Computed values

- H_i defect in amorphous In-Ga oxide, cation ratio In:Ga = 2:1, model 6 (180 atoms/cell): r²SCAN (remark: a learned potential made the glass; not checked against measurements; the RPA puts such levels lower in energy) charge transition level ε(+1/-1) below the CBM using the lowest-energy site of each charge state (-1 state restricted to the hydride) -1.16 eV, E_C − ε(+1/-1) with each charge state at its lowest-energy site -0.74 eV
- chlorine substituting for oxygen in amorphous indium gallium zinc oxide (In:Ga:Zn = 1:1:4), at the oxygen site bound to zinc at 1.97 and 1.97 Å and to indium at 2.08 and 2.48 Å prior to defect formation: HSE (remark: a learned potential made the glass; not checked against measurements; one site in one model; includes a lasting rearrangement of the glass) (1-/1+) level's depth below the conduction band minimum -1.03 eV
- single N-for-O substitution in a low-density model of amorphous InGaZnO4 at 5.53 g/cm³, original O-site coordination: 1 Ga + 3 In at 1.87, 2.11, 2.24 and 2.42 Å, respectively: HSE06 (relaxed in HSE06) (remark: a learned potential made the glass; not checked against measurements, and a related check on crystals missed; the RPA puts such levels lower in energy; one site in one model; includes a lasting rearrangement of the glass) (1-/1+) level's depth below the conduction band minimum 0.64 eV
- fluorine incorporated in place of oxygen in an amorphous Ga-Zn-O network (Ga-to-Zn ratio of 5 to 1), O site, originally CN = 3 with r(O–Ga) = 1.83, 1.86, 1.93 Å: r²SCAN (remark: a learned potential made the glass; not checked against measurements; one site in one model; the ion has left its site, so it's more like an interstitial near a neutral vacancy) (1-/1+) level's depth below the conduction band minimum -0.42 eV
- fluorine incorporated in place of oxygen in an amorphous In-Zn-O network (In-to-Zn ratio of 1 to 5), 4-fold O site, pre-defect Zn–O distances 1.95/1.96/1.96/2.01 Å: r²SCAN (remark: a learned potential made the glass; not checked against measurements; one site in one model; in a larger cell the conduction band may take its electrons; includes a lasting rearrangement of the glass) (1-/1+) level's depth below the conduction band minimum -1.46 eV
- fluorine incorporated in place of oxygen in an amorphous In-Ga-O network (In-to-Ga ratio of 3 to 1), original O-site coordination: 1 Ga + 3 In at 1.97, 2.12, 2.19 and 2.32 Å, respectively: HISS (remark: a learned potential made the glass; not checked against measurements; one site in one model) (1-/1+) level's depth below the conduction band minimum -0.98 eV
- hydrogen-occupied oxygen vacancy (one H) in a-In-Ga-Zn-O, metal atomic ratio In:Ga:Zn = 4:2:3, averaged over 3 sites, each with 3 In neighbours: HSE (remark: a learned potential made the glass; not checked against measurements; the RPA puts such levels lower in energy; leaves out sites that trap nothing; some of its traps are shallow in r2SCAN, and may ionise in a larger cell) (1-/1+) level's depth below the conduction band minimum -0.70 eV, position of the +1/-1 charge-state transition below the conduction band bottom, once each charge state has taken any downhill hop -0.87 eV
- N on O's site in amorphous In-Ga oxide (In:Ga = 1:1), at an O site originally bonded to Ga at 1.83 Å, In at 2.09 Å, In at 2.10 Å: r²SCAN (remark: a learned potential made the glass; not checked against measurements, and a related check on crystals missed; a single hole may be bound too weakly; one site in one model; includes a lasting rearrangement of the glass; the holes would rather be in the valence band) (0/1+) level's depth below the conduction band minimum 1.61 eV, (0/1+) level relative to the valence band maximum -0.19 eV
- an O vacancy in amorphous Ga2O3, mean over sites: DD-PBE0 (remark: a learned potential made the glass; not checked against measurements) (0/2+) level's depth below the conduction band minimum 1.10 eV, position of the +2/0 charge-state transition below the conduction band bottom, once each charge state has taken any downhill hop 0.90 eV, thermodynamic +2/0 transition level measured down from the CBM, both charges on a single site 1.27 eV
- nitrogen substituting for oxygen in amorphous indium gallium zinc oxide (In:Ga:Zn = 2:1:1), O site with Ga–O = 1.87 Å and In–O = 2.05, 2.14 Å before defect formation: HSE (remark: a learned potential made the glass; not checked against measurements, and a related check on crystals missed; a single hole may be bound too weakly; one site in one model) (0/1+) level's depth below the conduction band minimum 1.31 eV, (1-/0) level's depth below the conduction band minimum 0.37 eV, (0/1+) level relative to the valence band maximum 0.81 eV, (1-/0) level relative to the valence band maximum 1.75 eV
- chlorine substituting for oxygen in amorphous indium gallium zinc oxide (In:Ga:Zn = 2:3:1), O site, first coordination shell in the undefected structure: 2 Ga (1.85, 2.02 Å) + 1 In (2.09 Å): DD-PBE0 (remark: a learned potential made the glass; not checked against measurements; one site in one model) (1-/1+) level's depth below the conduction band minimum -0.82 eV
- nitrogen incorporated in place of oxygen in an amorphous Ga-Zn-O network (Ga-to-Zn ratio of 1 to 5), O site, first coordination shell in the undefected structure: 2 Ga (1.80, 1.82 Å) + 1 Zn (1.96 Å): DD-PBE0 (remark: a learned potential made the glass; not checked against measurements, and a related check on crystals missed; one site in one model; includes a lasting rearrangement of the glass) (1-/1+) level's depth below the conduction band minimum 1.65 eV, (1-/1+) level relative to the valence band maximum 2.00 eV